DFT results

* AlBNP (P3m1), on the lattice of GaBNP: DFT-PBE (remark: without LO-TO splitting) ω_max(Γ) 796 cm⁻¹
* HfO6Pb2Sn (Pmm2): DFT (r2SCAN) hole effective mass (harmonic mean over directions) 0.937 m₀